{"formula": "SrCrC", "sg": "P4/nmm", "xc": "r2SCAN+rVV10", "bare plasma frequency ω_pl [eV]": 2.18, "rms band velocity at the Fermi level [×10⁵ m/s]": 3.09, "ρλ [×10⁻¹⁶ Ω m²]": 33.4, "minimum plasma frequency [eV]": 0.68, "ħω_p (max) [eV]": 2.63, "ρ × λ (best axis) [×10⁻¹⁶ Ω m²]": 23.4}
{"formula": "Sr3Au2Zn4", "sg": "C2/m", "xc": "r²SCAN", "bare plasma frequency ω_pl [eV]": 4.81, "rms band velocity at the Fermi level [×10⁵ m/s]": 5.99, "ρλ [×10⁻¹⁶ Ω m²]": 14.3, "minimum plasma frequency [eV]": 4.07, "ħω_p (max) [eV]": 5.47, "ρ × λ (best axis) [×10⁻¹⁶ Ω m²]": 11.2}
{"formula": "Cu2NiTe3", "sg": "P21/m", "xc": "r2SCAN+rVV10", "bare plasma frequency ω_pl [eV]": 3.60, "rms band velocity at the Fermi level [×10⁵ m/s]": 4.03, "ρλ [×10⁻¹⁶ Ω m²]": 16.6, "minimum plasma frequency [eV]": 2.09, "ħω_p (max) [eV]": 4.73, "ρ × λ (best axis) [×10⁻¹⁶ Ω m²]": 10.7}
{"formula": "Cu2InS3", "sg": "Cc", "xc": "r²SCAN", "bare plasma frequency ω_pl [eV]": 2.64, "rms band velocity at the Fermi level [×10⁵ m/s]": 3.29, "ρλ [×10⁻¹⁶ Ω m²]": 25.0, "minimum plasma frequency [eV]": 2.28, "ħω_p (max) [eV]": 3.07, "ρ × λ (best axis) [×10⁻¹⁶ Ω m²]": 18.8}
{"formula": "Ca4PdCu3", "sg": "Pmm2", "xc": "r²SCAN", "bare plasma frequency ω_pl [eV]": 4.09, "rms band velocity at the Fermi level [×10⁵ m/s]": 6.09, "ρλ [×10⁻¹⁶ Ω m²]": 18.9, "minimum plasma frequency [eV]": 2.94, "ħω_p (max) [eV]": 5.18, "ρ × λ (best axis) [×10⁻¹⁶ Ω m²]": 12.2}
{"formula": "VWMo3", "sg": "Cmcm", "xc": "r²SCAN", "bare plasma frequency ω_pl [eV]": 6.24, "rms band velocity at the Fermi level [×10⁵ m/s]": 7.16, "ρλ [×10⁻¹⁶ Ω m²]": 9.94, "minimum plasma frequency [eV]": 6.02, "ħω_p (max) [eV]": 6.36, "ρ × λ (best axis) [×10⁻¹⁶ Ω m²]": 9.86}
{"formula": "CuSn", "sg": "Cmcm", "xc": "r²SCAN", "bare plasma frequency ω_pl [eV]": 8.24, "rms band velocity at the Fermi level [×10⁵ m/s]": 12.5, "ρλ [×10⁻¹⁶ Ω m²]": 9.39, "minimum plasma frequency [eV]": 7.37, "ħω_p (max) [eV]": 8.99, "ρ × λ (best axis) [×10⁻¹⁶ Ω m²]": 8.00}
{"formula": "Ni2B", "sg": "P-1", "xc": "r²SCAN", "bare plasma frequency ω_pl [eV]": 4.48, "rms band velocity at the Fermi level [×10⁵ m/s]": 3.99, "ρλ [×10⁻¹⁶ Ω m²]": 10.3, "minimum plasma frequency [eV]": 3.56, "ħω_p (max) [eV]": 5.08, "ρ × λ (best axis) [×10⁻¹⁶ Ω m²]": 8.21}